Computed values

With r²SCAN+rVV10 with HSE06 band edges, we obtain for the point defect Mn_Sn in SnZn2Se4 (I-4) (in the growth that favours it most) an E_f(q = +2, E_F = E_VBM) of 1.61 eV, an E_f(q = 0, E_F = E_VBM) of 1.35 eV, an E_f(q = -1, E_F = E_VBM) of 2.13 eV and an E_f(q = -2, E_F = E_VBM) of 3.37 eV.
With r²SCAN with HSE06 band edges, we obtain for the point defect Sn_Zn in Sn2Zn2As3N (C2) (remark: further charges may be stable) a double donor level (2+/+) above E_v of 0.27 eV, a double donor level (2+/+) below E_c of 0.01 eV, a donor level (+/0) above E_v of 0.28 eV and a donor level (+/0) below E_c of 0.00 eV.
Calculations on Te vacancy in Ag2CdSiTeSe3 (Cm) (in the growth that favours it most) with r²SCAN+rVV10 with HSE06 band edges yield an E_f(q = +2, E_F = E_VBM) of 1.46 eV, an E_f(q = +1, E_F = E_VBM) of 1.80 eV, an E_f(q = 0, E_F = E_VBM) of 1.54 eV, an E_f(q = -1, E_F = E_VBM) of 2.57 eV and an E_f(q = -2, E_F = E_VBM) of 3.65 eV.
With r2SCAN, we obtain for the (110) surface of Bi2MoO6 (Cmce) (ending in O over Bi, O and MoO2, from the bulk band edges) an electron affinity of 6.54 eV.
With r2SCAN, we obtain for the (110) surface of ZnSO4 (Cmcm) (ending in half a plane of Zn over O) a filled surface-state level above E_v of 0.15 eV and a scalar surface stress ½ Tr f (positive if tensile) of -1.5 N/m.
Calculations on a self-localized electron in BaSbO4B (Pnma) with r2SCAN yield a trapping energy of 1.17 eV, an E_c − E_t of 3.44 eV and a lattice distortion energy of 2.27 eV.
With r2SCAN, we obtain for the (011) surface of Sc3SbO7 (C2221) (ending in 3 O over O, from the bulk band edges) an electron affinity of 3.09 eV.
With r2SCAN, we obtain for the (0001) surface of PrAgPb (P63mc) (ending in Ag over Pb and, on the other side, ending in Pr over Pb) a γ_avg of 1.17 J m⁻² and an azimuthally averaged mean surface stress (tensile > 0) of 0.2 N/m.
With DD-RSH-CAM, we obtain for the point defect v_As in MgSiAsP (Cc) an acceptor level (0/-) above E_v of 1.30 eV and an acceptor level (0/-) below E_c of 0.71 eV.
Calculations on the (001) surface of Ba3Ge2N2 (P2_1/m) (BaGe-terminated, with BaGe beneath and, on the other side, N-terminated, with Ba beneath) with r²SCAN+rVV10 yield a γ_avg of 1.10 J m⁻² and an azimuthally averaged mean surface stress (tensile > 0) of -0.3 N/m.
With r2SCAN, we obtain for the (111) surface of Zn2TiMg (P4/mmm) (Zn2TiMg-terminated, with Zn2TiMg beneath) a WF of 3.94 eV.
With r²SCAN with HSE06 band edges, we obtain for the point defect H_i in Ti3Mg2O8 (P6_3mc) (remark: further charges may be stable) an unpaired electron number in the q = +1 state of 0.00 and an unpaired electron number in the q = 0 state of 1.